Simulation summary

r²SCAN predicts that a Ga atom (bonded to 4 O; 3.49 Å from the defect) at interstitial H (charge +1; as a hydroxyl; nearest metals Zn at 2.4 Å, Ga at 2.6 Å, Ga at 2.6 Å, Zn at 2.8 Å and Zn at 2.8 Å) in amorphous oxide of Ga and Zn in the atomic ratio 5:1 (remark: not checked against measurements; a learned potential made the glass; without the cell's charged background, about 0.2 eV higher per unit of positive charge; with the core hole its sign may differ) has a Ga 1s XPS binding energy shift (initial-state approximation) referenced to the mean of all Ga sites in the defect-free film of -0.34 eV and a ΔEB(Ga 1s, initial state) with respect to the same site in the defect-free cell of 0.04 eV.
r2SCAN+rVV10 on rescaled rev-vdW-DF2 geometries predicts that the NiAl(110) slab with one N atom substituted at the Al site 4.2 Å below its Al/Ni-terminated surface (N does not stay on-site when relaxed) (remark: the same calculation in rev-vdW-DF2 missed its lab check on pure metals) has an energy change on replacing one aluminum atom with nitrogen drawn from gaseous NH₃ less 3/2 H₂, the removed atom going to solid aluminum of 4.73 eV.
harmonic transition-state theory on optB88-vdW//rev-vdW-DF2 predicts that the reaction SiI2CH2CHCH2* → CH2CHCH2* + SiI2* on Si-terminated CoSi2(111) (remark: the same calculation in rev-vdW-DF2 missed its lab check on barriers) has a log10 kf(200 °C) in s⁻¹ of 8.9, a log10 kf(300 °C) in s⁻¹ of 9.8, a log10 kf(400 °C) in s⁻¹ of 10.4 and a log10 of the reverse rate constant in s⁻¹ at 300 °C, per site at unit coverages of 10.8.
B2GP-PLYP-D3(BJ)//ωB97X-D3(BJ) gives the reaction Ir(OH)₂(g) + e⁻ → Ir(OH)⁺(g) + OH⁻(g) + e⁻ (remark: not checked against measurements; a ground state's spin is unsure) a thermodynamic energy threshold E_thr at 0 K of 10.90 eV.
rev-vdW-DF2 predicts that ClF₃ on the 0.5 ML threefold-O (2×1) precovered Mo(110) surface (coverage 0.89 per nm², reacted: split into Cl (on Mo) and 3 × F (on Mo), 3 Cl-F bonds opened) has a shortest Cl(adsorbate)-Mo(surface) bond length of 2.47 Å.
r²SCAN gives carbon interstitial migration in V [Im3̄m] (remark: this method missed its lab check on diffusivities; run without spin, though r2SCAN would give the crystal moments) a migration barrier for 3D diffusion without ZPE correction of 1.13 eV and a migration energy for three-dimensional diffusion including zero-point energy of 1.09 eV.
RPBE gives Cu occupying Al sites at the coincidence-lattice interface of Al₃Sc(111) against Ta-terminated TaN(0001) (WC structure) (Γ = 1/0.87 atoms/nm², 1:4 interface supercell, twisted by 0°, TaN lattice strained -1.6% and -1.6%) (remark: the same calculation in r2SCAN missed its lab check; an idealized interface, with no sites tried inside the TaN; the conductor would break within itself first) a Rice-Wang change in cleavage work per impurity atom (negative when embrittling), impurity left on the Al₃Sc side of the cleaved interface of 0.18 eV.
RPBE on r2SCAN+rVV10 geometries gives the short-circuited TaC(111)/Pca2_1-Hf₀.₅Zr₀.₅O₂(001)/TaC(111) heterostructure with each electrode terminated by its C plane (8 cation planes thick, ordered alloy, rock-salt TaC strained to fit the film, single domain, polarization counted from cubic fluorite) (remark: the same calculation in r2SCAN+rVV10 missed its lab check; an electrode reconstructed; an interface reacted; includes any change in the interface's bonding) a change in electron barrier height on polarisation reversal (pointing away from the electrode minus towards it) of -0.19 eV.
harmonic transition-state theory on optB88-vdW//rev-vdW-DF2 gives the reaction Co(iPr-amd)2* + H* → Co(iPr-amd)* + HiPr-amd* on Al/Co-terminated CoAl(110) (HiPr-amd: N,N'-diisopropylacetamidine, iPr-amd: N,N'-diisopropylacetamidinate) (remark: the same calculation in rev-vdW-DF2 missed its lab check on barriers; the program warned about an electronic state) a log10 of the forward rate constant in s⁻¹ at 200 °C, per site at unit coverages of -13.4, a log10 of the forward rate constant in s⁻¹ at 300 °C, per site at unit coverages of -9.2, a log10 of the forward rate constant in s⁻¹ at 400 °C, per site at unit coverages of -6.1 and a log10 of the reverse rate constant in s⁻¹ at 300 °C, per site at unit coverages of -10.2.
CCSD(T)//ωB97X-D3(BJ) predicts that the SbH₂ + F channel of gas-phase SbH₂F dissociation (remark: not checked against measurements) has a bond dissociation energy (BDE) at 0 K of 4.36 eV.
r2SCAN-D4//ωB97X-D3(BJ) predicts that the gas-phase dissociation Sn(tBu)(NMe2)2 → Sn(NMe2)2 + tBu (remark: not checked against measurements) has a bond dissociation energy (BDE) at 0 K of 0.47 eV.
PW6B95-D3(BJ)//ωB97X-D3(BJ) predicts that the gas-phase protolysis Ir(MeCp)(cod) + HI → Ir(cod)I + MeCpH (MeCpH: 1-methylcyclopentadiene, cod: 1,5-cyclooctadiene) (remark: the same calculation in ωB97M-V missed its lab check on activation energies; the saddle lies below the separated products) has an enthalpy of activation at 298 K (singlet pathway, from separated reactants) of 53.6 kJ mol⁻¹.
ωB97X-D3(BJ) gives gaseous CF2Cl⁺ (singlet, cation of: chlorodifluoromethyl radical) an ω_harm (mode 1 of 6, numbered by increasing wavenumber) of 427 cm-1, an ω_harm (mode 2 of 6, numbered by increasing wavenumber) of 526 cm-1, an ω_harm (mode 3 of 6, numbered by increasing wavenumber) of 700 cm-1, an ω_harm (mode 4 of 6, numbered by increasing wavenumber) of 842 cm-1, an ω_harm (mode 5 of 6, numbered by increasing wavenumber) of 1454 cm-1 and an ω_harm (mode 6 of 6, numbered by increasing wavenumber) of 1562 cm-1.
LDA on r2SCAN+rVV10 geometries gives a short-circuited metal-insulator-metal stack (metal: V(001), insulator: wurtzite Al₀.₆₇Sc₀.₃₃N(0001)) (8 cation planes thick, ordered alloy with zigzag chains of the rarer cation, bcc V strained to fit the film, single domain) (remark: the same calculation in r2SCAN+rVV10 missed its lab check; the electrode is strained by up to 5.4%; an interface reacted; a band edge is near the Fermi level in r2SCAN+rVV10, so carriers may spill into the film; includes any change in the interface's bonding) a change in electron barrier height on polarisation reversal (pointing away from the electrode minus towards it) of 0.73 eV.
HSE gives an interstitial titanium atom in alpha-Ga₂O₃ [R3̄c] a nearest-neighbour Ti–O distance, charge state +3 of 2.00 Å and a nearest-neighbour Ti–O distance, charge state +2 of 2.00 Å.
DFT-LDA predicts that Al/Ta co-doped tetragonal HfO₂ (P42/nmc) with 6.25% Al and 6.25% Ta on the cation sites (εxx = εyy = -2% referred to the polar phase's (001) plane, this phase's own lowest-energy orientation, one SQS realization, Hf₂₈Al₂Ta₂O₆₄) (remark: not checked against measurements; the tetragonal cell is distorted, and is tetragonal only on average) has a calculated band-gap energy (counting any defect levels) of 3.80 eV.